Simulation summary

Task: estimate the DFT (r2SCAN) result for GdPt2Si2 in I4/mmm.
Answer: net magnetic moment μ 0.00 μ_B/atom

Task: estimate the r2SCAN+rVV10 result for Ba(AsF6)2 in P-4m2.
Answer: V/N 15.8 Å^3/atom